Computed values

We ran DFT-PBEsol on monoclinic gallium(III) oxide (under biaxial strain of +0.75% in the (010) plane) and found that its maximum first-shell bond length around gallium is 2.083 Å and its lattice strain Δd/d0 of the (010) planes is -0.433 %.